Within TASK, Cs4AgPO4 in P21/c is found to have a calculated smallest vertical gap minus fundamental gap at the TASK level of 0.13 eV.
Ge2N5Ti2 in P-3m1 was studied in DFT-r2SCAN, where its calculated density equals 5.20 g/cc, its formation energy with respect to competing phases equals 54 meV atom⁻¹, its crystal binding energy relative to isolated atoms equals 5.48 eV/atom and its DOS at EF equals 0.16 per eV per atom.
GeLi6SSbSe in I4mm was studied in vdW-DF3-opt2, where its magnetization M equals 0.00 μB/atom.
Ga4P4SZn in R3m was studied in DFT-HSE06, where its calculated Eg^dir equals 1.36 eV.
Within r2SCAN+rVV10, the As2Cd2Mg(10-12) surface in P-3m1 is found to have a surface energy γ of 0.67 J m-2.
AsSi in C2/m (non-spin-polarized) was studied in r2SCAN+rVV10, where its incompressibility equals 33 GPa.
Te4S in C2 was studied in r2SCAN+rVV10, where its G-modulus equals 12 GPa and its Young's modulus equals 30 GPa.
ordered Cd0.5Zn0.5MnO2 in I-4 was studied in r2SCAN+U, where its G-modulus equals 25 GPa and its Young's modulus equals 70 GPa.
Within DFT-r2SCAN, CuInTi in F-43m is found to have a magnetization M of 0.00 μB/atom.
CdV2O6 in C2/m was studied in r2SCAN+U, where its formation energy equals -2.18 eV/atom.
Within DFT-r2SCAN, Sb2SiTi5 in I4/mcm is found to have a second-largest principal plasma energy ħω_p as a fraction of the largest of 0.58, a solar absorptivity of a planar surface of 47 %, a light transmittance τv of a layer of thickness 10 nm under daylight illumination of 31 %, a negative of the ratio of the real to the imaginary part of the permittivity at 532 nm of 0.00, a reflectivity at 532 nm of 43 % and an absolute reflectance anisotropy between polarizations at 532 nm of 6 points.
Al2Ca3Cu2NdO10 in P2_1 (wavelength: 555, thickness: 200) was studied in r2SCAN, from the optical spectrum, where its plasma frequency of the Drude term equals 1.95 eV.
Cd3STe2 in Cmc2_1 was studied in HSE06 with spin-orbit coupling where it matters, over all directions, where its average electron effective mass equals 0.12 m₀.
Within DFT-r2SCAN, Mg12N3Sc2 in R-3m is found to have an incompressibility of 58 GPa.
Within r2SCAN, from the optical spectrum, AsS4Zr6 in C2/m (wavelength: 633, thickness: 10) is found to have a plasma frequency of the Drude term of 2.39 eV.
AlGaGeN4Zn in I-4 (temperature: 300) was studied in DFT-r2SCAN, where its largest eigenvalue of κ_lat (r2SCAN, phonon BTE, T = 300 K) equals 74.73 W m-1 K-1, its isotopically pure average lattice thermal conductivity at 300 K (r2SCAN, BTE) equals 76.58 W m-1 K-1, its four-phonon scattering fraction for heat-carrying modes at 300 K from the Boltzmann transport equation with r2SCAN equals 2.6 %, its phonon mean free path at 50% cumulative lattice thermal conductivity at 300 K (BTE, r2SCAN) equals 410.7 nm, its κL along a at 300 K (BTE, r2SCAN) equals 68.28 W m-1 K-1 and its κL along b at 300 K (r2SCAN, phonon BTE) equals 68.28 W m-1 K-1.
BO4Ta in I4_1/amd (temperature: 300) was studied in Boltzmann equation in PET-MAD, on a structure that the potential relaxed and DFT didn't, where its mean lattice thermal conductivity κL at 300 K (BTE, machine learning potential) equals 40.60 W m-1 K-1, its MLIP-BTE lattice thermal conductivity κL in the best-conducting direction at 300 K equals 46.67 W m-1 K-1, its Boltzmann-transport lattice thermal conductivity κl along the poorest-conducting direction at 300 K from a machine-learned force field equals 37.57 W m-1 K-1, its ratio of maximum to minimum directional lattice thermal conductivity at 300 K from the Boltzmann transport equation with a machine learning interatomic potential equals 1.24, its directionally averaged lattice thermal conductivity κL of the isotopically pure crystal at 300 K from the phonon BTE with an ML potential equals 40.75 W m-1 K-1 and its average fractional linewidth Γ/ω at T = 300 K from the phonon BTE with an ML potential equals 0.69 %.
Within Meep, on r2SCAN, InNY2 in Cmcm is found to have a WGP ER (λ = 365 nm) of 23.1 dB and a wire-grid transmittance T at λ = 365 nm of 65 %.
N3Y2Zr2 in C2/m was studied in linear response in r2SCAN, where its total EPC strength equals 0.39.
Within DFT-r2SCAN, Al2N4SiZn in Pmn2_1 is found to have a G-modulus of 130 GPa and a Young's modulus of 323 GPa.
the NbNiOs(013) surface in Pnma (non-spin-polarized) was studied in DFT-r2SCAN, where its E_vac − EF equals 4.76 eV.
SnC2NH8I2Br in P1 was studied in optB86b-vdW, where its average volume per atom equals 16.4 Å3/atom.
Within r2SCANh, F4LiOTa in P4/n is found to have an εs of 8.5.
Within r2SCAN+rVV10, the Au2Cd2Cs(112) surface in I4/mmm is found to have a surface energy γ of 0.53 J m-2.
Within r2SCAN+U, the Cr2MnNiO6(10-14) surface in R3 (remark: may be polar) is found to have a surface energy γ of 1.50 J m-2.
Within r2SCAN+rVV10, Al2BiInSb2 in P-4m2 is found to have a magnetization M of 0.00 μB/atom.
Within r2SCAN, from the Fermi surface, O2V in P-3m1 is found to have a directionally averaged Drude plasma energy of 1.72 eV.
Within DFT-r2SCAN, Ba2O7Ta2 in Cmcm is found to have a magnetization M of 0.00 μB/atom.
BBaS3 in P1 was studied in r2SCAN+rVV10, where its calculated density equals 3.24 g/cc, its formation energy with respect to competing phases equals 54 meV atom⁻¹ and its crystal binding energy relative to isolated atoms equals 4.84 eV/atom.
CoRh2 in Cm was studied in DFT-r2SCAN, where its magnetization M equals 1.10 μB/atom.
Within r2SCAN+U, AlBeCrO4 in Pnma is found to have an incompressibility of 230 GPa.
CaScTe2 in P-3m1 was studied in DFT-r2SCAN, where its average volume per atom equals 29.4 Å3/atom.